Calculated properties

We ran PBEsol on HSE06 geometries on the Al_Zr-W_Hf associate in hafnium zirconate (HfZrO4) [No. 7] (polar orthorhombic phase, Hf and Zr in alternate (001) planes, charge -2, spin 3/2, about C1 symmetry, nucleus: O with 1 Hf at 2.03 Å and 2 Zr at 2.03 to 2.14 Å, 2.89 Å from the atom with the most spin) and found that its ¹⁷O hyperfine coupling (A_xx + A_yy + A_zz)/3 is -7.08 MHz, its ¹⁷O dipolar hyperfine coupling T (A∥ = a_iso + 2T) is -0.76 MHz and its local spin population from Voronoi analysis is 0.032 electrons.
We ran DFT-HSE06 on S_N at an interfacial N dangling bond with three Ga back-bonds in SiO2 on the polar faces of GaN (N-face GaN(000-1)/SiO2, interface no. 2, 1.1 Å on the GaN side) (remark: one site in one model; this method missed its lab check) and found that its 17O isotropic hyperfine interaction at the main spin-bearing atom, charge state +1 is -49.2 MHz.
We ran harmonic transition-state theory on rev-vdW-DF2 on the bond-breaking step N2H4* → NH2NH* + H* on iodine-precovered molybdenum (321), 6.3 I nm⁻² (1.11 nm² surface supercell) (remark: this method missed its lab check on clean surfaces' barriers; the barrier may be too high, as the path starts above the reactants' lowest state) and found that its log10 k_fwd (s⁻¹) at 200 °C is 7.9, its log10 k_fwd (s⁻¹) at 300 °C is 8.7, its log10 k_fwd (s⁻¹) at 400 °C is 9.4 and its 300 °C reverse rate constant per site at unit coverages, log10(k/s⁻¹) is 1.1.
We ran HSE06 on r2SCAN geometries on an O atom (bonded to 3 In and 1 Ga at 1.96 to 2.29 Å) in a-InGaO (In:Ga = 2:1) (pristine, quenched model 3) (remark: such values missed their lab check; a learned potential made the glass) and found that its ¹⁷O quadrupole coupling C_Q (eQV_zz/h) is -2.60 MHz.
We ran optB88-vdW//rev-vdW-DF2 on the surface reaction cyclo[CH(SiH)CHCHCHCH]* → (C5H5)* + SiH* over the Si-terminated (110) plane of Mo5Si3 (remark: not checked against measurements) and found that its energy of reaction with all species adsorbed separately is 0.30 eV.
We ran DFT-PBEsol on an individual Sb atom on the (110) surface of Rh (remark: not checked against measurements) and found that its adatom adsorption energy E_ads (gas-phase atom as zero, negative if bound) is -5.777 eV.
When the B_Ga-Cd_Ga associate in wurtzite gallium mononitride (charge 0, spin 1/2, about C1 symmetry, nucleus: Ga with 4 N at 1.93 to 2.00 Å, 4.39 Å from the atom with the most spin) is calculated with DD-PBE0 on HSE06 geometries, the ⁶⁹Ga quadrupole coupling constant is 10.9 MHz and the local spin population from Voronoi analysis is 0.010 electrons.
When Rh migration by the interstitial mechanism in VN [P-6m2] is calculated with DFT-r2SCAN (remark: not checked against measurements), the 3D migration barrier is 0.98 eV and the transition-state solution energy of Rh, highest saddle, vs. elemental bulk Rh is 13.38 eV.
When an In atom (bonded to 5 O; 3.61 Å from the defect) at an O vacancy with one H 3.9 Å away (charge +1; as H on metal; the missing O was bonded to 1 In and 3 Zn; the metals nearest to the vacant site are Zn at 2.0 Å, Zn at 2.1 Å, Zn at 2.4 Å, In at 2.5 Å and In at 3.0 Å) in a-In–Ga–Zn–O with cation ratio In:Ga:Zn = 3:1:1 is calculated with HSE06 on r2SCAN geometries (remark: such values missed their lab check, which had only other elements; a learned potential made the glass), the quadrupole coupling constant C_Q of ¹¹⁵In is 253 MHz.
We ran DFT-r2SCAN on Pd on N's site in Ti2N [P42/mnm] (rich limits set by the pure elements or spontaneous vacancies, ignoring other compounds) (remark: not checked against measurements) and found that its solution energy of Pd under Ti-rich conditions, relative to bulk Pd is 2.90 eV and its solution energy of Pd under N-rich conditions, relative to bulk Pd is 7.31 eV.
When complex of one oxygen vacancy and 2 hydrogen atoms near the a-ZrO2/a-SiO2 interface (d_int = 0.3 Å (in a-ZrO2, from interface #1)) is calculated with HISS (remark: one site in one model; shallow levels aren't counted; the passivant doesn't stay bonded at the defect; a nearby site is lower; a lower state of another sort isn't counted), the preferred charge state for a Fermi level at the valence band top of amorphous ZrO2 is 4 e and the stable charge state at the CBM of amorphous ZrO2 is -2 e.
We ran ωB97M-V/SMD//B3LYP-D4 on TS1 (aqueous Ge–Si cleavage by OH⁻, Ge(SiH3)(OH)2-SiH3 cluster model of SiGe) (no further explicit waters, etchant at 1 mol/L, associative path; at this point: Ge-O forms and H transfer) and found that its Ge(central)–Si(leaving) Wiberg index is 0.93, its IAO atomic charge at the Ge centre is 0.87 e, its IAO atomic charge on the departing Si atom is 0.39 e and its Wiberg bond order (WBO) of the forming germanium–oxygen bond is 0.10.
When the aqueous conversion of [Zr(C2H3O2)2(H2O)4]²⁺ (dodecahedral, singlet, ligand bound by 4 carboxyl O) to [Zr(C2H3O2)2(H2O)5]²⁺ (tricapped trigonal prismatic, singlet, ligand bound by 4 carboxyl O) (balanced by liquid water; ligand, in any protonation state: acetate) is calculated with ωB97M-V/SMD//B3LYP-D4 with no outer waters (remark: not checked against measurements), the ΔG°(25 °C) is 14.7 kJ mol⁻¹.
When V on Si's site with added H near the interface of nitrided SiO2 on the polar faces of 4H-SiC (3.1 Å into the 4H-SiC from interface 1, the Si face, (0001), of 4H-SiC against nitrided SiO2) is calculated with DFT-HSE06 (remark: one site in one model), the net magnetic moment (spin only) in charge state -1 is 1 μB and the maximum on-site spin moment from Hirshfeld partitioning, on V, charge state -1 is 0.97 μB.
We ran HSE06 on r2SCAN geometries on Na interstitial at the Si core of the vacancy-type Frank partial in carborundum (SiC) [No. 186] (polytype 4H, Burgers vector b = 1/4[0001], line sense ⟨11-20⟩, fault lying in (0001), best core structure located, defects 12.3 Å apart along the core) (remark: the same calculation in r2SCAN missed its lab check in Si) and found that its E_b to the dislocation (E_b > 0 attractive), E_F − E_VBM = 0.59 eV is 4.32 eV and its E_b to the dislocation (E_b > 0 attractive), E_F − E_VBM = 2.27 eV is 4.17 eV.
When the gas-phase oxidative addition Pt(CH3)2(cod) + Cl2 → Pt(CH3)2(cod)Cl2 (cod: 1,5-cyclooctadiene) is calculated with ωB97X-D3(BJ) (remark: a species has a lower, rearranged form; a species has a lower isomer), the q(Pt) (Hirshfeld, product) is 0.54 e.
We ran ωB97M-V//ωB97X-D3(BJ) on gas-phase loss of an O atom from WOCl4(py), giving WCl4(py) (py: pyridine) (remark: not checked against measurements) and found that its 0 K bond dissociation energy is 5.54 eV.
When a Ga atom (bonded to 4 O; to 5 O without the defect; 3.81 Å from the defect) at an O vacancy (charge +2; the missing O was bonded to 3 Ga; nearest metals Ga at 1.9 Å, Ga at 2.2 Å, Ga at 2.8 Å, Ga at 3.0 Å and Ga at 3.3 Å) in a-InGaO (In:Ga = 1:5) is calculated with LAK on r2SCAN geometries (remark: such values missed their lab check; a learned potential made the glass; includes a lasting rearrangement of the glass), the ⁷¹Ga quadrupolar coupling constant C_Q is -27.2 MHz.
When the aqueous equilibrium [Fe(H2O)6]³⁺ + C4H13N3 ⇌ [Fe(C4H14N3)(OH)(H2O)3]³⁺ + 2 H2O (ligand, in any protonation state: diethylenetriamine) is calculated with ωB97M-V/SMD//B3LYP-D4 with no outer waters (remark: this method missed its lab check; the method's mean absolute error on like measurements is 9.3 log units), the log₁₀ K_bind (25 °C) is 27.1 and the standard molar Gibbs energy of reaction at 25 °C is -154.9 kJ mol⁻¹.
When Mn at the coherent twin boundary of a Σ3 (111)[1-10] symmetric tilt bicrystal of fcc Ir (occupying Ir lattice sites, 5.21 solutes per nm²) is calculated with PBEsol + Landauer transport (remark: the same calculation in r2SCAN missed its lab check on pure metals' clean boundaries; what a magnetic solute adds depends strongly on the functional; may not be converged), the spin-up resistance-area product is 0.441 fΩ m² and the specific resistance for spin-down electrons is 0.857 fΩ m².
We ran r2SCAN+rVV10 on a vanadium dopant on a Zn site in zinc telluride (ZnTe) [No. 216] and found that its number of unpaired spins in charge state +1 is 2, its number of unpaired spins in charge state 0 is 3, its number of unpaired spins in charge state -1 is 4, its on-site magnetic moment of V in the +1 charge state, integrated over the PAW sphere is 2.07 μB, its on-site magnetic moment of V in the 0 charge state, integrated over the PAW sphere is 2.54 μB and its on-site magnetic moment of V in the -1 charge state, integrated over the PAW sphere is 2.87 μB.
When a surface Pt atom (bonded to 9 Pt, and to N and 3 Si of the adsorbate; 0.1 Å below the adsorbate-free surface's top heavy atom) beside reacted trisilylamine (split into H3NSi3 (on Pt) and 6 × H (on Pt)) on bare Pt(111) (coverage 0.94 per nm²) is calculated with RPBE ΔSCF on r2SCAN+rVV10 geometries (remark: its lab check passed, but had no case like this; other products may be lower), the Pt 4f7/2 binding energy (referenced to the Fermi level, calibrated to one measured line) is 71.31 eV and the ΔE_B(Pt 4f7/2) relative to the substrate line is 0.25 eV.
We ran r2SCAN ΔSCF on r2SCAN+rVV10 geometries on a C atom (bonded to H, O and 2 C) of intact adsorbed iPrOH on clean InP(110) (0.68 nm⁻² coverage) (remark: its lab check passed, but had no case like this) and found that its C 1s binding energy (referenced to the vacuum level of the adsorbate-free surface, calibrated to one measured line) is 291.83 eV.
When the prereaction complex for gas-phase formation of TaCl3F2 and HF from TaCl2F3 and HCl by protonolysis (S = 0) is calculated with PBE0-D3(BJ)//ωB97X-D3(BJ) (remark: not checked against measurements), the H(298 K) − ΣH(free reactants, 298 K) is -18.5 kJ mol⁻¹.
When the reaction Si-O + H2 → Si-H + H-O of one molecule with one Si-O bond in MgSiO3 (amorphous) (reaction at Si in 4-fold O coordination, cleaving a representative 1.63 Å bond to O that is linked to 1 Si and 2 Mg at 117° and 125° to the cleaved bond) is calculated with r2SCAN on r2SCAN+rVV10 geometries (remark: the same calculation in r2SCAN+rVV10 missed its lab check on reaction energies; a learned potential made the glass; other bonds change too; the search is unsure in glasses with a metal), the net reaction energy E_rxn (reference: molecule in vacuum and empty glass matrix, negative values favorable) is 1.95 eV.
We ran ωB97M-V/SMD//B3LYP-D4 with no outer waters on [ScCl(H2O)5]2+ in water (octahedral structure, 2S + 1 = 1) and found that its Sc–Cl Wiberg BO is 0.85, its minimum scandium–water Wiberg bond index is 0.34 and its Sc–H₂O Wiberg bond order (highest value) is 0.40.
When an unsupported (0001) slab of corundum-type α-Al2O3 (space group R-3c) containing 7 cation layers (Miller indices for a 4.8 × 4.8 × 13.0 Å cell, 2×2 supercell, unpassivated, 2 Mg_Al + 1 V_O per 78 Å² cell, dopants in the subsurface cation layer) is calculated with PBEsol on r2SCAN+rVV10 geometries (remark: the same calculation in r2SCAN+rVV10 missed its lab check), the Mg segregation energy relative to the central layer of the film, negative for favorable segregation is -0.073 eV per Mg.
We ran RPBE + transition-state theory with a kT/h prefactor on a near-interfacial Ge DB with three back bonds to Si in a stack of SiO2 on strain-relaxed (001) Si0.75Ge0.25 (0.5 Å into the Si0.75Ge0.25 from interface 2, total charge 0, reaction: Ge• + HF → Ge-F + H) (remark: one path at one site in one model; the released atom ends up bonded, not free; not checked against measurements) and found that its log10(k_f/s⁻¹) with zero-point energy correction at 125 °C is -0.4 and its log10(k_f/s⁻¹) with zero-point energy correction at 400 °C is 5.3.
We ran optB88-vdW//rev-vdW-DF2 on Al(C2H5)3 on the Al-terminated (100) surface of RuAl precovered with 11.2 F/nm² (1.07 nm² surface supercell) (remark: the same calculation in rev-vdW-DF2 missed its lab check on clean surfaces; the layer rearranges into a higher form than its reference, and a lower one may exist; it may split as it lands; it binds differently on the clean surface) and found that its weakening of adsorption relative to the clean surface (positive if weaker) is 0.04 eV.
When the gas-phase protolysis Pt(CH3)(cod)Cl + HCl → Pt(cod)Cl2 + CH4 (cod: 1,5-cyclooctadiene) is calculated with ωB97M-V//ωB97X-D3(BJ), the Eckart tunnelling correction κ for the highest-energy TS at 100 °C is 1.7, the Eckart tunnelling correction κ for the highest-energy TS at 200 °C is 1.4, the Eckart tunnelling correction κ for the highest-energy TS at 300 °C is 1.3 and the Eckart tunnelling correction κ for the highest-energy TS at 400 °C is 1.2.
When a vanadium dopant on a Ga site in β-gallium sesquioxide (Ga site, CN = 6 (O), d_avg = 2.00 Å, M = 1 μB (q = +1), 2 μB (q = 0)) is calculated with HISS (remark: this method missed its lab check), the (0/+) donor level above the valence band is 2.54 eV and the donor ionization energy (0/+) is 2.85 eV.
We ran RPBE//r2SCAN+rVV10 on the reaction Cu(PMe3)2* + Br* → Cu vacancy + CuBr(PMe3)2(g) at a top Cu atom (originally bonded to 3 Br) on CuBr(110) (1.78 nm² cell) (remark: not checked against measurements; a state may be metastable; the whole slab distorted, so it may not be the real surface) and found that its desorption energy of the etching product is -0.05 eV.